Simulation summary

Compound	Symmetry	System	Theory	Remark	avg. Fermi velocity vF [10⁵ m/s]
RuIr	P-6m2	-	SCAN	-	5.679
monoclinic ordered In0.5Al0.5Sb	Cm, #8	lattice parameters set to InGaSb2 values	PBEsol+SOC	doubtful	8.219
hcp Li	-	-	DFT-PBE	doubtful	7.959
4H-Au	-	+1.5% uniaxial strain parallel to [0001]	TPSS	-	13.19